First-principles data

Task: estimate the PBEsol result for intergranular ruthenium diffusion along the Σ3(111)[1-10] symmetrical tilt boundary in fcc rhodium (remark: the same calculation in r2SCAN missed its lab check; not relaxed in its magnetic state).
Answer: E_seg relative to the most stable bulk Rh site (negative = bound) -0.02 eV

Q: What does RPBE give for Ga transport along the coincidence interface of Rh(111) with SiO2(0001) (α-quartz, O-terminated) (near-coincidence 13:4 cell, rotated through 13.9°, SiO2 layer under -1.5% and -1.5% in-plane strain) (remark: the same calculation in r2SCAN missed its lab check; an idealized interface)?
A: The E_seg relative to the most stable bulk Rh site (negative = bound) is -1.00 eV.